{"formula": "Ti(NMe2)4 adsorbed on bare GaN(10-10)", "case": "coverage 1.01 per nm², intact", "xc": "r²SCAN+rVV10", "remark": "partly dissociated, with a bond stretched by over 18%", "shortest bond from adsorbate Ti to surface N [Å]": 2.02, "shortest bond from adsorbate N to surface Ga [Å]": 1.96, "largest change in Ti-N bond length on adsorption [Å]": 0.399, "largest change in C-N bond length on adsorption [Å]": 0.036}